DFT results

tetragonal RbH4Cl5 (I-4) was studied in LDA, where its TDDFT absorption depth at 30.4 nm equals 152.3 nm, its TDDFT absorption depth at 58.4 nm equals 12.0 nm, its 30.4 nm reflectivity calculated with time-dependent DFT equals 0.27 %, its 58.4 nm reflectivity calculated with time-dependent DFT equals 5.7 % and its ratio of the absorption depth at 30.4 nm to that at 58.4 nm equals 12.7.

triclinic Al3BS6 (P1) was studied in LDA, where its TDDFT absorption depth at 30.4 nm equals 289.6 nm, its TDDFT absorption depth at 58.4 nm equals 20.5 nm, its 30.4 nm reflectivity calculated with time-dependent DFT equals 0.25 %, its 58.4 nm reflectivity calculated with time-dependent DFT equals 9.2 % and its ratio of the absorption depth at 30.4 nm to that at 58.4 nm equals 14.1.

Within LDA, δ-AlLiO2 is found to have a TDDFT absorption depth at 30.4 nm of 20.4 nm, a TDDFT absorption depth at 58.4 nm of 5.0 nm, a 30.4 nm reflectivity calculated with time-dependent DFT of 0.87 % and a 58.4 nm reflectivity calculated with time-dependent DFT of 33.1 %.

rhombohedral Tc2Re7 (R-3m) was studied in LDA, where its TDDFT absorption depth at 30.4 nm equals 27.0 nm, its TDDFT absorption depth at 58.4 nm equals 4.0 nm, its 30.4 nm reflectivity calculated with time-dependent DFT equals 0.20 % and its 58.4 nm reflectivity calculated with time-dependent DFT equals 49.2 %.

tetragonal AlReMo2Si5 (I4mm) was studied in LDA, where its TDDFT absorption depth at 30.4 nm equals 23.7 nm, its TDDFT absorption depth at 58.4 nm equals 15.3 nm, its 30.4 nm reflectivity calculated with time-dependent DFT equals 0.43 % and its 58.4 nm reflectivity calculated with time-dependent DFT equals 36.4 %.

Within LDA, orthorhombic RhOs2 (Cmcm) is found to have a TDDFT absorption depth at 30.4 nm of 17.6 nm, a TDDFT absorption depth at 58.4 nm of 3.6 nm, a 30.4 nm reflectivity calculated with time-dependent DFT of 1.63 % and a 58.4 nm reflectivity calculated with time-dependent DFT of 36.2 %.

Within LDA, tetragonal LiBCl4 (P-42c) is found to have a TDDFT absorption depth at 30.4 nm of 297.7 nm, a TDDFT absorption depth at 58.4 nm of 11.4 nm, a 30.4 nm reflectivity calculated with time-dependent DFT of 0.29 %, a 58.4 nm reflectivity calculated with time-dependent DFT of 8.6 % and a ratio of the absorption depth at 30.4 nm to that at 58.4 nm of 26.1.

tetragonal GaCr3N (P-4m2) was studied in LDA, where its TDDFT absorption depth at 30.4 nm equals 29.8 nm, its TDDFT absorption depth at 58.4 nm equals 13.3 nm, its 30.4 nm reflectivity calculated with time-dependent DFT equals 0.22 % and its 58.4 nm reflectivity calculated with time-dependent DFT equals 8.6 %.

tetragonal GaIr5Mg2B2 (P4/mbm) was studied in r2SCAN, where its TDDFT absorption depth at 30.4 nm equals 15.4 nm, its TDDFT absorption depth at 58.4 nm equals 6.8 nm, its 30.4 nm reflectivity calculated with time-dependent DFT equals 1.44 % and its 58.4 nm reflectivity calculated with time-dependent DFT equals 21.6 %.

Within LDA, rhombohedral AlB2C (R-3m) is found to have a TDDFT absorption depth at 30.4 nm of 44.9 nm, a TDDFT absorption depth at 58.4 nm of 9.8 nm, a 30.4 nm reflectivity calculated with time-dependent DFT of 0.83 % and a 58.4 nm reflectivity calculated with time-dependent DFT of 25.8 %.

trigonal Ru2WB5 (P3m1) was studied in LDA, where its TDDFT absorption depth at 30.4 nm equals 22.8 nm, its TDDFT absorption depth at 58.4 nm equals 5.6 nm, its 30.4 nm reflectivity calculated with time-dependent DFT equals 0.99 % and its 58.4 nm reflectivity calculated with time-dependent DFT equals 39.1 %.

orthorhombic AlLiCl4 (Pmn21) was studied in LDA, where its TDDFT absorption depth at 30.4 nm equals 512.5 nm, its TDDFT absorption depth at 58.4 nm equals 14.8 nm, its 30.4 nm reflectivity calculated with time-dependent DFT equals 0.21 %, its 58.4 nm reflectivity calculated with time-dependent DFT equals 6.0 % and its ratio of the absorption depth at 30.4 nm to that at 58.4 nm equals 34.7.

Within r2SCAN, cubic Os4UTh (F-43m) is found to have a TDDFT absorption depth at 30.4 nm of 20.2 nm, a TDDFT absorption depth at 58.4 nm of 5.0 nm, a 30.4 nm reflectivity calculated with time-dependent DFT of 1.94 % and a 58.4 nm reflectivity calculated with time-dependent DFT of 21.9 %.

Within LDA, SbCl3 (P63/m) is found to have a TDDFT absorption depth at 30.4 nm of 163.7 nm, a TDDFT absorption depth at 58.4 nm of 15.5 nm, a 30.4 nm reflectivity calculated with time-dependent DFT of 0.18 %, a 58.4 nm reflectivity calculated with time-dependent DFT of 5.4 % and a ratio of the absorption depth at 30.4 nm to that at 58.4 nm of 10.5.

Within LDA, tetragonal CrBr2 (P42/mnm) is found to have a TDDFT absorption depth at 30.4 nm of 99.8 nm, a TDDFT absorption depth at 58.4 nm of 14.1 nm, a 30.4 nm reflectivity calculated with time-dependent DFT of 0.23 %, a 58.4 nm reflectivity calculated with time-dependent DFT of 6.0 % and a ratio of the absorption depth at 30.4 nm to that at 58.4 nm of 7.1.

rhombohedral TiHfN2 (R-3m) was studied in LDA, where its TDDFT absorption depth at 30.4 nm equals 5.7 nm, its TDDFT absorption depth at 58.4 nm equals 6.1 nm, its 30.4 nm reflectivity calculated with time-dependent DFT equals 4.19 % and its 58.4 nm reflectivity calculated with time-dependent DFT equals 23.5 %.